Crystal & Symmetry & System & Method & Distance from the Si atom to its nearest neighbour, Zn (charge -1) [Å] & Displacement of the Si atom from the lattice site (charge -1) [Å] & Distance from the Si atom to its nearest neighbour, Zn (charge -2) [Å] & Displacement of the Si atom from the lattice site (charge -2) [Å] \\
\hline
MgZn7Se8 & F-43m & silicon-on-selenium substitution (Si_Se), ordered alloy, 16e site, 4 Zn neighbours at a mean 2.47 Å & HSE06 hybrid DFT & 2.34 & 0.08 & 2.31 & 0.03 \\